{"formula": "Ge5Si", "sg": "Imm2, orthorhombic", "case": "(001) plane strained biaxially by +0.75%", "xc": "HSE06@PBE", "computed minimum direct energy gap [eV]": 1.023}
{"formula": "WSSe", "case": "sheet, -1% biaxial strain in its plane", "xc": "PBEsol", "remark": "doubtful", "IP [eV]": 5.8}
{"formula": "LiAuSb", "sg": "P-43m", "xc": "r²SCAN", "cell volume per atom [A^3/atom]": 22}
{"formula": "Zn2As3I", "sg": "C2/c, monoclinic", "case": "fixed Hg2As3I cell", "xc": "PBE", "directional harmonic mean hole mass ⟨1/mh*⟩⁻¹ [mₑ]": 0.535}